Calculated properties

Formula, Case, Method, Remark, Thermodynamically stable charge state for all Fermi levels in the gap of amorphous In3GaZn2O8 [e]
Sn on In's site near the interface of amorphous Al2O3 on amorphous In3GaZn2O8, "0.0 Å into the amorphous Al2O3 from interface 1, at a site bonded to 5 O", TASK, one site in one model; shallow levels aren't counted, 1
interstitial indium near the interface between amorphous HfO2 and the underlying amorphous In3GaZn2O8, "0.5 Å into amorphous HfO2 from interface 1, bonded to 5 O at charge +3 and to 5 O + 1 Zn at charge +1", DFT-HSE06, one site in one model; shallow levels aren't counted; includes a wider rearrangement of the stack; the defect moves or rebonds away from this site, 3